Calculated properties

Crystal & Symmetry & Theory & Bulk modulus B [GPa] & experiment \\
\hline
Sr$_2$BiNbO$_6$ & Amm2 & DFT (PBE) & 39 & - \\
CoIr$_2$Si$_6$ & I4/mmm & PET-OMat-S (machine-learned potential) & 163 & - \\
Zn$_2$ScAl$_3$O$_8$ & R$\bar{3}$m & SevenNet-0 (machine-learned potential) & 172 & - \\
CsCl-type HfRu & - & r2SCAN meta-GGA & 212 & - \\
Al$_4$PN$_3$ & P$\bar{4}$3m & DFT (PBEsol) & 155 & - \\
anti-K2NiF4-type Ba$_4$Sb$_2$O & - & DFT-LDA & 45 & - \\
Nb$_3$AsP$_2$ & Fdd2 & PET-OMat-S (machine-learned potential) & 176 & - \\
Ti3Cu2Ag & Pmmn & MACE-MPA-0 (machine-learned potential) & 125 & - \\
alpha-hafnium metal & - & DFT (PBEsol) & 122 & bulk modulus 110 GPa (hexagonal) \\
fcc titanium & - & DFT (PBE) & 110 & Ti (hcp, P63/mmc): bulk modulus 110 GPa \\
PbSnO$_2$ & P4mm & rev-vdW-DF2 & 36 & - \\
CuCo & R$\bar{3}$m & MACE-MPA-0 (machine-learned potential) & 175 & - \\